AlAu9Sn2 (P4/mmm) by r2SCAN -> near-Fermi-level density of states (DOS, window half-width ≈ 0.4 eV) 0.321 states/eV per atom
C9H9ClO3 (P21), external pressure of 1.5 GPa by rVV10 (remark: doubtful: two programs disagree under rVV10) -> CBM effective mass 6.32 m_0